Simulation summary

Crystal  Symmetry  System  Functional  WF [eV]
Zr$_{5}$Rh  Cmcm, no. 63  (201)-oriented surface  r²SCAN  3.52